First-principles data

Zr4Al2CO in P-3m1 by PBE -> density of states at the Fermi level 0.465 states/eV per atom
Ti<sub>3</sub>Ta<sub>3</sub>Al<sub>2</sub>C<sub>4</sub> (titanium tantalum aluminum carbide) in #164, +1.6% biaxial strain in the (11-20) plane by PBEsol -> density of states within about 0.4 eV of the Fermi level 0.302 states/eV per atom
ordered Sn<sub>0.2</sub>Ge<sub>0.8</sub>Te in #160 by PBEsol -> volume 27.1 Å³ per atom
Pb3Si5C4Ge4 in P3m1, at 5 GPa by CHGNet 0.3.0 (machine-learned potential) -> volume 17.2 Å³ per atom